First-principles data

formula & symmetry & method & result \\
\hline
PtIrRh & P3m1 & DFT-r2SCAN & average atomic basin volume of rhodium from Bader analysis 13.4 Å^3; average atomic basin volume of iridium from Bader analysis 14.6 Å^3; average atomic basin volume of platinum from Bader analysis 15.2 Å^3 \\
In₂Mg₄Y & P4₂/mnm & DFT-r2SCAN & optical reflectivity R at 450 nm 60 %; optical reflectivity R at 550 nm 63 %; optical reflectivity R at 633 nm 65 %; optical reflectivity R at 650 nm 65 % \\
Au₄AgPd & C2/m & DFT-r2SCAN & Au–Au nearest-neighbor distance 2.81 Å; NN Pd–Ag separation 2.83 Å \\
Sr₃ScB₃O₉ & R3̄ & DFT-r2SCAN & m_e* (∥ ab) 25 m₀; electron mass parallel to the c-axis 15 m₀ \\
GaCaAs & Cmcm & DFT-r2SCAN & electric field gradient V_zz at Ca 0.92 ×10²¹ V/m²; Ca quadrupolar asymmetry parameter η_Q 0.33; magnitude of the Ca quadrupole coupling constant 0.904 MHz; highest pure quadrupole resonance frequency of calcium 0.192 MHz; electric field gradient V_zz at Ga 8.18 ×10²¹ V/m²; Ga quadrupolar asymmetry parameter η_Q 0.89 \\
AgPt₄Ca₂Si₃ & P4̄m2 & DFT-r2SCAN & real permittivity ε′ at 633 nm -7.6; absorptive part ε_2 of the complex permittivity for 633 nm light 13 \\
ReDy₂C₂ & Pnma & DFT-r2SCAN & ratio of absorption cross-section to particle volume for a small sphere suspended in water at wavelengths of 400 to 700 nm 15 μm²/μm³; ratio of absorption cross-section to particle volume for a small sphere suspended in water at wavelengths of 700 to 1350 nm 6.6 μm²/μm³ \\
Yb₆Cl₁₃ & C2/c & DFT-r2SCAN & average Bader charge of Yb 1.71 e; average Bader charge of Cl -0.79 e \\